Calculated properties

We ran PBEsol+DMFT on a Sb substitutional on Ta in gamma′-TaCo3 (12.5% Sb substitution) and found that its maximum dynamically screened moment of a d shell in the paramagnetic state is 0.232 μ_B and its max. d-shell μ_inst is 1.448 μ_B. When trigonal HfZr2Co3 (P-3m1, No. 164) is calculated with PBEsol+DMFT, the maximum dynamically screened moment of a d shell in the paramagnetic state is 0.454 μ_B, the max. d-shell μ_inst is 1.482 μ_B and the quasiparticle mass enhancement is 1.645. We ran PBEsol+DMFT on tetragonal Ta2NbGa2 (P4/mbm, No. 127) and found that its maximum dynamically screened moment of a d shell in the paramagnetic state is 0.000 μ_B, its max. d-shell μ_inst is 1.718 μ_B and its quasiparticle mass enhancement is 1.037. When VMo2TaS8 (Pmm2) is calculated with PBEsol+DMFT, the maximum dynamically screened moment of a d shell in the paramagnetic state is 0.278 μ_B and the max. d-shell μ_inst is 1.796 μ_B. We ran PBEsol+DMFT on a (0 0 1) slab of tetragonal RhNi4Cu4 (I4/mmm, No. 139) (film 3.5 angstroms in thickness) and found that its maximum dynamically screened moment of a d shell in the paramagnetic state is 0.641 μ_B, its max. d-shell μ_inst is 1.172 μ_B and its quasiparticle mass enhancement is 3.411. We ran PBEsol+DMFT on a Mo substitutional on Cu in stannite Cu2CdSiTe4 (sublattice concentration 1/8) and found that its maximum dynamically screened moment of a d shell in the paramagnetic state is 1.942 μ_B and its max. d-shell μ_inst is 2.454 μ_B. When hexagonal PdPtGe (P63mc, No. 186) is calculated with PBEsol+DMFT, the maximum dynamically screened moment of a d shell in the paramagnetic state is 0.000 μ_B, the max. d-shell μ_inst is 0.738 μ_B and the quasiparticle mass enhancement is 1.015. We ran PBEsol+DMFT on neutral antisite Nb on the W sublattice in cubic NbWMn4 (F-43m, No. 216) (supercell size: 24 atoms) and found that its maximum dynamically screened moment of a d shell in the paramagnetic state is 0.767 μ_B and its max. d-shell μ_inst is 2.172 μ_B. We ran PBEsol+DMFT on ZrCoNi6 (P4/mmm) and found that its maximum dynamically screened moment of a d shell in the paramagnetic state is 1.528 μ_B and its max. d-shell μ_inst is 1.831 μ_B. We ran PBEsol+DMFT on W substituting for Hf in CrHfCN (P4/mmm) (1 in 8) and found that its maximum dynamically screened moment of a d shell in the paramagnetic state is 2.854 μ_B and its max. d-shell μ_inst is 3.146 μ_B. We ran PBEsol+DMFT on monoclinic VNbO4 (C2/m, No. 12) and found that its maximum dynamically screened moment of a d shell in the paramagnetic state is 1.914 μ_B and its max. d-shell μ_inst is 2.132 μ_B. We ran PBEsol+DMFT on neutral antisite Ga on the Cr sublattice in tetragonal Cr4NiGaS8 (I-4m2, No. 119) (supercell size: 28 atoms) and found that its maximum dynamically screened moment of a d shell in the paramagnetic state is 3.093 μ_B and its max. d-shell μ_inst is 3.318 μ_B.